Calculated properties

GGA-PBEsol run on NiPdCo2Fe4 [#99], -1% strain applied along the [110] axis finished: lattice constant a = 2.657 Å, lattice constant c = 13.03 Å, density = 9.146 g/cm³, mean distance to the nearest neighbour = 2.449 Å, shortest distance from Co to its first shell of neighbours = 2.379 Å, longest distance from Co to its first shell of neighbours = 2.953 Å
HSE06 run on SnLaO2Br [#8] (remark: doubtful: it includes the strain energy of another functional's geometry) finished: energy relative to the I4mm order = 21.97 meV/atom
GGA-PBEsol run on Al5Ni3IrRu [#1] finished: density of states within about 0.4 eV of the Fermi level = 0.541 states/eV per atom
MS1 run on Nb3Co2RuSi3 [P3m1] finished: density of states within about 0.2 eV of the Fermi level = 0.661 states/eV per atom
OFR2 run on Pb2H2Cl4 [#14] finished: calculated smallest direct gap = 1.449 eV
LDA run on ordered Mg0.5Cd0.5S [#156], -1% biaxial strain parallel to (10-10) finished: hole mass (harmonic mean over directions) = 0.503 m_e, energy relative to the unstrained cell = 1.146 meV/atom, mean in-plane stress, positive in tension = -0.805 GPa
PET-OMat-S (machine-learned potential) run on HfTi2CrC2N2 [#8], Cm ordering, 54% unlike pairs finished: formation energy = -1.05 eV per atom
r²SCAN run on Co6MoTi [#187], -2% biaxial strain parallel to (0001) finished: lattice constant a = 4.937 Å, lattice constant c = 4.103 Å, density = 9.534 g/cm³, mean distance to the nearest neighbour = 2.399 Å, shortest distance from Mo to its first shell of neighbours = 2.469 Å, longest distance from Mo to its first shell of neighbours = 2.525 Å
rev-vdW-DF2 run on PtMoHfS6 [#156] finished: volume = 19.4 Å³ per atom
r²SCAN run on AuCuO2 [R-3m] finished: density of states within about 0.2 eV of the Fermi level = 0.466 states/eV per atom, mean Fermi velocity = 3.458 10⁵ m/s
MS1 run on AlRhRuTi [#216] finished: volume = 13.8 Å³ per atom
HSE06+D3(BJ) run on Pt3SnS8 [#164] finished: calculated band gap = 1.18 eV
r²SCAN run on Cu2Pt [P-3m1] finished: calculated band gap = 0.00 eV
MACE-MPA-0 (machine-learned potential) run on V2CSn [Ama2] finished: lowest optical phonon at the zone centre (negative if imaginary) = -26.96 cm⁻¹
PBEsol+D3(BJ) run on MgCdSeTe [#160] finished: formation energy = -0.67 eV per atom
rMS-RPBEl run on WBaAs3 [#12] (remark: doubtful: it includes the strain energy of another functional's geometry) finished: formation energy = -0.26 eV per atom